Calculated properties

monoclinic Pt4CoCu5 (C2/m, no. 12) by EAM (force field) → bulk modulus 179 GPa
orthorhombic V2PdPtGe2 (Pmc21, no. 26) by MACE-MPA-0 (machine-learned potential) (remark: not the ground state) → Hill-averaged shear modulus G_H 63.05 GPa, VRH Young's modulus 167.8 GPa, Hill-averaged Poisson ratio 0.331, longitudinal sound speed in the polycrystalline material 4.939 km/s, transverse acoustic velocity v_T in polycrystalline form 2.483 km/s, Debye temperature (elastic) 337.3 K